Computed values

Crystal; Case; Theory; Remark; Result
O-covered TiN(111) (1 ML O in the sites the next N layer would occupy), 1/3 of the O carrying H; "reaction O-[C5H13O2Si]* + MoO2Cl2 → O-MoO2Cl* + [C5H13O2Si]Cl at a full inhibitor layer of trimethoxy(propyl)silane (bound by Si(nPr)(OMe)3 + H* → SiC5H13O2* + CH4O; 1.8 per nm²), 1.62 nm² cell, gas at 10 Pa"; transition-state theory on r²SCAN+rVV10; "not checked against measurements; a surface atom is drawn up, over an unknown barrier; from a constrained structure, not a true saddle; other bonds change too; the adsorbed precursor is ionized, so this holds only at about one per cell; with estimated vibrations"; "log10 of the prefactor of the reaction from the adsorbed state in s⁻¹ at 400 °C 12.0; log k (base 10, k in s⁻¹) for the surface reaction from the adsorbed state at 400 °C 5.3"
gas-phase reaction NbF4(NH2) → NbF4 + NH2; -; CCSD(T)//PBE0-D3(BJ); not checked against measurements; ΔH_diss(298 K) of the bond 346.0 kJ mol⁻¹